Calculated properties

Crystal  Symmetry  Functional  Remark  Excess enthalpy over a mechanical mixture of I-42m Cu₂CdSnSe₄ and I-42m Ag₂CdSnSe₄ [meV per atom]
Cu3AgCd2Sn2Se8  C2  HSE  doubtful: it includes the strain energy of another functional's geometry  3.628
CuAgCdSnSe₄  C2, monoclinic  B1WC  doubtful: it includes the strain energy of another functional's geometry  -0.879